Computed values

At the r2SCAN level, Ga2Cd3HgY3 in #189 shows a g(EF) of 0.32 per eV per atom. At the r2SCAN+rVV10 level, SnAg2BaTe4 in #23 shows a g(EF) of 0.032 per eV per atom. At the r2SCAN level, Bi3Pd12Sb in #123 shows a g(EF) of 0.92 per eV per atom. According to r2SCAN, GaRhMg2 in #194 has a g(EF) of 0.57 per eV per atom. At the r2SCAN level, Zn2FeHf8 in #12 shows a g(EF) of 0.59 per eV per atom. At the r2SCAN level, Ca3Ta3NbN8 in R-3m shows a g(EF) of 0.22 per eV per atom. According to r2SCAN, LaMg3Ag in Pnma has a g(EF) of 0.67 per eV per atom. According to r2SCAN, Rb2YOsO6 in Fm-3m has a g(EF) of 0.37 per eV per atom. According to r2SCAN, Mg9Sc2Sr in #166 has a g(EF) of 0.74 per eV per atom. At the r2SCAN+rVV10 level, YIn2Bi in P4/mmm shows a g(EF) of 0.43 per eV per atom. According to r2SCAN, La5Cu2Bi in I4/mcm has a g(EF) of 0.90 per eV per atom. At the r2SCAN level, Ti5GeSb3 in #193 shows a g(EF) of 0.60 per eV per atom.